DFT results

compound & system & functional & remark & adsorption energy before reaction (negative if bound) [eV] & reaction energy (from the separated reactants to the separated products) [eV] & reaction energy (from the separated reactants to the separated products, at the best site found) [eV] & reaction energy (from the separated reactants to the adsorbed products, before desorption) [eV] & desorption energy of the gaseous product [eV] \\
\hline
NH$_2$-functionalized Si(100)-(2×1) with one NH$_2$/H pair on each dimer, identically oriented throughout the row & reaction NH2* + aniline → NHPh* + NH3 (surface group's replacement), 1.18 nm² cell & rev-vdW-DF2//r2SCAN+rVV10 & not checked against measurements & -0.61 & -0.22 & -0.32 & -0.58 & 0.36 \\